{"compound": "MgEr contact on α-Ga2O3(0001)", "method": "r2SCAN meta-GGA", "interfacial energy γ [J m-2]": -9.04}
{"compound": "Cmcm ZrSi2(010) on a Pnma Sr3SiO(010) substrate", "method": "r²SCAN+rVV10", "shortest interatomic distance across the interface [angstrom]": 1.69, "interface dipole potential step ΔV [eV]": 2.89}
{"compound": "Fm-3m NiSi2(111)/P2_1/c LaVO4(001) interface", "method": "r²SCAN+rVV10 with HSE06 band edges", "remark": "this method failed a lab check: a barrier's change between two metals on one substrate", "n-type SBH [eV]": 0.67, "p-type SBH [eV]": 4.45}
{"compound": "P2_13 CoSi(100) on an I4/mmm Ba2HfS4(001) substrate", "method": "r²SCAN+rVV10", "shortest interatomic distance across the interface [angstrom]": 2.35, "interface dipole potential step ΔV [eV]": 1.50}
{"compound": "Sc in place of Ni at the interface of NiGe(010) on Ge(001)", "system": "0.78×10¹⁴ per cm²", "method": "r2SCAN meta-GGA", "remark": "another sort of site lies lower; an idealized interface; this method failed its lab check", "ΔE_seg (NiGe bulk → interface) [eV]": -1.18}
{"compound": "P6_3/mmc Ta3AlC2(0001) on a R-3 La4Ti3O12(0001) substrate", "method": "r²SCAN+rVV10", "shortest interatomic distance across the interface [angstrom]": 1.81, "interface dipole potential step ΔV [eV]": 2.34}
{"compound": "V3Nb/ZrO2 stack", "method": "r2SCAN meta-GGA", "remark": "a learned potential made the glass", "Φm,vac (separated metal slab) [eV]": 3.840, "rigid work of separation [J m-2]": 3.603}
{"compound": "amorphous Ta0.9Sc0.1O2.4 on monolayer WS2", "method": "dielectric-dependent PBE0", "remark": "a learned potential made the glass; this method failed its lab check", "calculated Eg (insulator) [eV]": 5.574}
{"compound": "C in place of As or P at the interface of In0.5Al0.5As on InP(001)", "system": "1.43×10¹⁴ per cm²", "method": "HSE06 hybrid DFT", "ΔE_seg (InP bulk → interface) [eV]": -0.31, "ΔE_seg (In0.5Al0.5As bulk → interface) [eV]": 0.20, "partition energy E_part (in In0.5Al0.5As − in InP) [eV]": -0.51}
{"compound": "P0.7Sc0.3O2.2–GaN interface", "method": "dielectric-dependent PBE0", "remark": "a learned potential made the glass", "calculated Eg (insulator) [eV]": 9.079}
{"compound": "Fd-3m Si(110)/Fd-3m Ge(110) heterojunction, coincidence cell 3", "method": "HSE06 hybrid DFT", "valence band offset of Si with respect to Ge [eV]": -0.90, "lab value": "the interface of Ge with Si: valence band offset 0.78 eV (Ge's edge is the higher, unstrained, derived from SiGe alloys assuming core levels as reference, spatially resolved EELS)"}
{"compound": "WSi2N4 on phosphorene", "method": "r²SCAN+rVV10 with HSE06 band edges", "remark": "this method failed a lab check: barrier for holes", "valence band offset of phosphorene with respect to WSi2N4 [eV]": 0.325}